## gaseous BMe(NEtMe), name: (ethylmethylamido)(methyl)boron
ωB97M-V//ωB97X-D3(BJ) results
weight of B-centered 2p orbitals in the vertical-ionization hole orbital: 57 %
weight of B-centered 2s orbitals in the vertical-ionization hole orbital: 18 %
weight of C-centered 2p orbitals in the vertical-ionization hole orbital: 7 %
weight of H-centered 1s orbitals in the vertical-ionization hole orbital: 7 %
fraction of the orbital vacated by vertical ionization not spanned by the occupied free-atom shells: 6 %
root-mean-square (RMS) radius of the orbital from which the electron is removed in vertical ionization: 1.6 Å